{"formula": "RhCl(CO)* dissociation into RhCl* and CO* on O-precovered Rh(211) (15.0 O/nm²)", "case": "A = 1.07 nm²", "xc": "r2SCAN+rVV10//rev-vdW-DF2", "remark": "the same calculation in rev-vdW-DF2 missed its lab check on clean surfaces' barriers; the surface itself rearranges; the layer rearranges into a higher form than its reference, and a lower one may exist; the search may have missed a lower arrangement of the layer; the slab's lower magnetic state isn't used", "energy barrier for the surface reaction from the adsorbed initial state [eV]": 2.32}
{"formula": "CoH(PF3)3* → Co(PF3)3* + H* on Co/Si-terminated CoSi2(110)", "xc": "optB88-vdW//rev-vdW-DF2", "remark": "the same calculation in rev-vdW-DF2 missed its lab check", "energy barrier for the surface reaction from the adsorbed initial state [eV]": 0.28}
{"formula": "the reaction Ru(dmpd)2* → Ru(dmpd)* + dmpd* on Ru(0001) precovered with 5.0 H per nm²", "case": "1.59 nm² cell, dmpd: 2,4-dimethylpentadienyl", "xc": "rev-vdW-DF2", "remark": "this method missed its lab check on clean surfaces' barriers; the barrier may be far too high, as the path may not begin at the reactant's lowest pose; the search may have missed a lower arrangement of the layer; DFT didn't follow the whole path; the saddle is mainly another motion than the bond's breaking", "energy barrier for the surface reaction from the adsorbed initial state [eV]": 0.85}
{"formula": "elementary step TiCl4* → TiCl3* + Cl* on the Al termination of Al3Ti(110) at 17.1 nm⁻² H precoverage", "case": "A = 1.4 nm²", "xc": "rev-vdW-DF2", "remark": "this method missed its lab check on clean surfaces' barriers; an adsorbed state may be short-lived; the search may have missed a lower arrangement of the layer", "energy barrier for the surface reaction from the adsorbed initial state [eV]": 0.10}
{"formula": "the reaction Sc(Me-amd)Cp2* → Sc(CH3NC(CH3)NCH2)Cp2* + H* on Al/Sc-terminated Al3Sc(111) precovered with 6.9 CH3 per nm²", "case": "2.03 nm² cell, Me-amd: N,N'-dimethylacetamidinate", "xc": "rev-vdW-DF2", "remark": "this method missed its lab check on clean surfaces' barriers", "energy barrier for the surface reaction from the adsorbed initial state [eV]": 1.76, "transition-state energy relative to the gas-phase reactant [eV]": 1.08}
{"formula": "reaction SiHCl3* → SiHCl2* + Cl* on Ni-terminated δ-Ni2Si(100) (axes b < a < c) precovered with 2.9 CH2CHCH2 per nm²", "case": "A = 1.05 nm²", "xc": "optB88-vdW//rev-vdW-DF2", "remark": "the same calculation in rev-vdW-DF2 missed its lab check on clean surfaces' barriers; the layer rearranges into a higher form than its reference, and a lower one may exist; a pose with a barely broken bond is lower; an adsorbed state may be short-lived; the barrier may be too high, as the path starts above the reactants' lowest state", "energy barrier for the surface reaction from the adsorbed initial state [eV]": 0.51}
{"formula": "elementary step CCHCH2O* + * → CCHCHO* + H* on Pt(111)", "xc": "RPBE//rev-vdW-DF2", "energy barrier for the surface reaction from the adsorbed initial state [eV]": 0.56}
{"formula": "decomposition of W(CH3)6* to W(CH2)(CH3)5* + H* over silicon-terminated tetragonal WSi2(112) with preadsorbed iodine (4.8 atoms/nm²)", "case": "A = 1.24 nm²", "xc": "optB88-vdW//rev-vdW-DF2", "remark": "the same calculation in rev-vdW-DF2 missed its lab check on clean surfaces' barriers; the surface itself rearranges; the layer rearranges into a higher form than its reference, and a lower one may exist; a lower path, on which other bonds change too, may exist; only an estimate, as no saddle converged", "energy barrier for the surface reaction from the adsorbed initial state [eV]": 2.46, "transition-state energy relative to the gas-phase reactant [eV]": 1.94}